{"compound": "Pd2CuAl4", "space_group": "R-3m, rhombohedral", "method": "LDA", "remark": "doubtful: it includes the strain energy of another functional's geometry", "formation energy per atom [eV atom⁻¹]": -0.58}
{"compound": "AgRbLi2Te2", "space_group": "P4mm, tetragonal", "method": "PBEsol", "formation energy per atom [eV atom⁻¹]": -0.71}
{"compound": "Cd3BeS3Se", "space_group": "P4/mmm, tetragonal", "method": "HSE06", "remark": "doubtful: it includes the strain energy of another functional's geometry", "formation energy per atom [eV atom⁻¹]": -0.41}
{"compound": "Cu3InSe6", "space_group": "Cmmm", "method": "r2SCAN", "formation energy per atom [eV atom⁻¹]": -0.12}
{"compound": "CaMgCd2Al2", "space_group": "P-3m1, trigonal", "method": "SevenNet-0 (machine-learned potential)", "formation energy per atom [eV atom⁻¹]": -0.17}
{"compound": "K2LaRuO6", "space_group": "Fm-3m, cubic", "method": "MACE-MPA-0 (machine-learned potential)", "formation energy per atom [eV atom⁻¹]": -1.87}
{"compound": "FeCdSn5", "space_group": "Ama2", "method": "optPBE-vdW", "formation energy per atom [eV atom⁻¹]": 0.12}
{"compound": "Co3Al2Si", "space_group": "P-3m1, trigonal", "method": "r2SCAN", "formation energy per atom [eV atom⁻¹]": -0.53}
{"compound": "VCo2Ge", "space_group": "Fm-3m", "method": "PBEsol", "formation energy per atom [eV atom⁻¹]": -0.28}
{"compound": "NiBiNO", "space_group": "P4/nmm", "method": "N12", "formation energy per atom [eV atom⁻¹]": -0.11}
{"compound": "CoCrCl6", "space_group": "R-3, rhombohedral", "method": "SCAN", "remark": "doubtful: it includes the strain energy of another functional's geometry", "formation energy per atom [eV atom⁻¹]": -1.09}
{"compound": "YPd2P2", "space_group": "P4/nmm, tetragonal", "method": "OFR2", "remark": "doubtful: it includes the strain energy of another functional's geometry", "formation energy per atom [eV atom⁻¹]": -0.92}